Ga₂MgPdLa (F222, no. 22) by r2SCAN -> volume per atom 20.8 A^3/atom